Experimentally, Si0.5Ge0.5 (alloy, amorphous) has an optical gap of 1.43 eV (film, hydrogenated a-Si,Ge:H, about 50 at.% Ge, magnetron sputtered, Tauc plot). HSE06@PBE predicts that zinc blende Si₀.₅Ge₀.₅ (at 2 GPa) has a calculated bandgap energy of 1.02 eV.

rigid-ion Morse (force field) gives Mg₂ZnO₃ in P3̄m1 (+3% [0001] uniaxial strain) an energy difference ΔE with respect to the unstrained lattice of 7.256 meV atom⁻¹ and a uniaxial stress (+ tensile, − compressive) of 8.388 GPa.

r²SCAN predicts that NiBe₃ in Pm3̄m has an atomic volume of 8.4 A^3/atom.

SevenNet-l3i5 (machine-learned potential) gives Ti₁₂BCSi₄ in P6̄2m an atomic volume of 14.5 A^3/atom.